Calculated properties

CdHgS6Zn4 (space group P3m1) was studied in HLE16, where its mean electron effective mass equals 0.33 m_e.
BaCuSbTe3 (space group P21/m) was studied in SG4, where its volume equals 31.2 Å³/atom.
Within HSE, K6Fe2O5 (space group Cm) (+1.6% uniaxial strain along [001]) (remark: doubtful: the cell may not be fully relaxed) is found to have a largest spin moment on one atom of 3.574 μB and an energy relative to the unstrained cell of 0.560 meV/atom.
ordered Cd0.5Hg0.5Se (space group P4/mmm) was studied in DFT-LDA, where its bulk modulus equals 82 GPa.
Within HSE06@PBE, GeSi13 (space group Cm) is found to have a computed smallest direct gap of 1.343 eV.
C4Mn3 (space group Immm) was studied in r²SCAN, where its net magnetic moment equals 1.11 μB/atom.
Within GAM, AuAg2Sn4 (space group C2/m) (+1.5% biaxial strain in the (001) plane) is found to have a density of states within about 0.2 eV of the Fermi level of 0.410 states/eV per atom.
IrMn3 (space group I4/mmm) was studied in r²SCAN (remark: doubtful: it includes the strain energy of another functional's geometry), where its formation energy equals 0.02 eV/atom.